Computed values

## Ni, diffusion of the Si_Ni-Va_Ni complex, path: the lowest for long-range travel
RPBE results
remark: a rival form or path lies close; this method missed its lab check
migration barrier at a hydrostatic volume change of -1.5%: 0.932 eV
migration barrier at a hydrostatic volume change of +1.5%: 0.869 eV
migration barrier at -2% biaxial strain in the (111) plane in the most favourable orientation: 0.915 eV
migration barrier at +2% biaxial strain in the (111) plane in the most favourable orientation: 0.824 eV
migration barrier at -1% strain under uniaxial stress along [100] in the most favourable orientation: 0.881 eV
migration barrier at +1% strain under uniaxial stress along [100] in the most favourable orientation: 0.836 eV

## zircon (ZrSiO4), Au interstitial migration, path: the lowest for long-range travel along one line, charge +1
r²SCAN results
remark: not checked against measurements
migration barrier at a hydrostatic volume change of -1.5%: 0.184 eV
migration barrier at a hydrostatic volume change of +1.5%: 0.184 eV
migration barrier at -2% biaxial strain in the (001) plane: 0.207 eV
migration barrier at +2% biaxial strain in the (001) plane: 0.137 eV
migration barrier at -1% strain under uniaxial stress along [100] in the most favourable orientation: 0.220 eV
migration barrier at +1% strain under uniaxial stress along [100] in the most favourable orientation: 0.205 eV